DFT results

PBEsol run on niobium(IV) telluride (NbTe₂), ultrathin sheet finished: work function = 5.03 eV
PBE run on Si2N2O [Cmc21], -0.5% uniaxial strain along [001] finished: energy relative to the unstrained cell = 0.326 meV/atom, uniaxial stress, positive in tension = -1.517 GPa
PET-MAD-S 1.6+D3(BJ) (machine-learned potential) run on GeSc2Se2Te2 [Imm2], -2% biaxial strain in the (001) plane finished: energy relative to the unstrained cell = 9.958 meV/atom, mean in-plane stress, positive in tension = -3.177 GPa
PBEsol run on ordered W₀.₅Mo₀.₅N [P3̄m1, No. 164], under biaxial strain of -2% in the (0001) plane (remark: doubtful: the k-mesh, or the interpolation on it, may be too coarse) finished: density of states within about 0.2 eV of the Fermi level = 0.459 states/eV per atom
r2SCAN+SOC run on TaVN2 [P-6m2], -2% biaxial strain in the (0001) plane finished: density of states within about 0.2 eV of the Fermi level = 0.050 states/eV per atom
GW (G0W0 from LDA) run on potassium metaniobate (KNbO₃) [P4mm, No. 99], +0.8% [100] uniaxial strain finished: theoretical band gap = 2.85 eV
PBEsol run on Fe7CoPdNi5 [P4mm], -0.5% biaxial strain in the (001) plane finished: strain normal to the (001) plane = 0.567 %
r²SCAN run on Ba₂SrIrO₆ [Fm3̄m, No. 225], -1% [001] uniaxial strain (remark: not the ground state) finished: theoretical band gap = 0.34 eV
MACE-MPA-0 (machine-learned potential) run on HfSnS₄ [P4̄m2, No. 115] finished: elastic constant C11 = 59.26 GPa, elastic constant C12 = 114.4 GPa, elastic constant C13 = 29.23 GPa, elastic constant C33 = 43.91 GPa, elastic constant C44 = -34.99 GPa
PET-OMAD-S (machine-learned potential) run on Ti₄MoN₅ [C2/m, No. 12], under biaxial strain of -1% in the (001) plane finished: volume = 9.3 Å³ per atom
GFN1-xTB (tight binding) run on ordered InP₀.₅As₀.₅ [P4̄m2, No. 115], -1% [001] uniaxial strain (remark: without LO-TO splitting) finished: highest zone-center phonon frequency = 329 cm⁻¹
r²SCAN run on HfSiC₂ [P3m1, No. 156], under biaxial strain of -1.5% in the (112̄0) plane finished: energy relative to the unstrained cell = 6.652 meV/atom, mean in-plane stress, positive in tension = -5.434 GPa
r²SCAN run on HfSnSe₂Te₂, ultrathin sheet finished: density of states within about 0.2 eV of the Fermi level = 0.243 states/eV per atom
MACE-MPA-0 (machine-learned potential) run on Pb₆C₅ [C2/m, No. 12] finished: formation energy = 1.56 eV per atom
PET-MAD-S 1.6 (machine-learned potential) run on ScCu₂ [I4/mmm, No. 139], under biaxial strain of -1.6% in the (001) plane finished: lowest optical phonon at the zone centre (negative if imaginary) = 165.8 cm⁻¹
r²SCAN run on TaSi [Cmmm] finished: volume = 15.6 Å³ per atom
MACE-MPA-0 (machine-learned potential) run on ordered Sc₀.₄In₀.₄Ga₀.₂N [R3m, No. 160], under biaxial strain of +1% in the (0001) plane finished: volume = 11.9 Å³ per atom
r²SCAN run on HfMoTi2O8 [Pmmm] finished: largest spin moment on one atom = 1.683 μB
PBEsol run on ordered LiIn₀.₅Al₀.₅S₂ [I4̄, No. 82] finished: formation energy = -1.12 eV per atom
r²SCAN run on barium dicarbide (BaC₂) [R3̄m, No. 166] finished: energy relative to the I4/mmm structure = 68.90 meV/atom
PBE+D3(BJ) run on PbZnSiS₄ [R3m, No. 160], under biaxial strain of -0.5% in the (0001) plane finished: lattice constant a = 3.529 Å, lattice constant c = 42.88 Å, density = 4.621 g/cm³, mean distance to the nearest neighbour = 2.410 Å, shortest distance from Zn to its first shell of neighbours = 2.230 Å, longest distance from Zn to its first shell of neighbours = 2.459 Å
r2SCAN+rVV10 run on barium aluminum tantalate (Ba₂AlTaO₆) [Fm3̄m, No. 225] finished: formation energy = -3.38 eV per atom
SevenNet-l3i5 (machine-learned potential) run on SnTiO₂ [R3̄m, No. 166] finished: volume = 17.0 Å³ per atom
PBE+D3(BJ) run on Sr₂SnPbO₆ [P4/mmm, No. 123] finished: theoretical band gap = 0.00 eV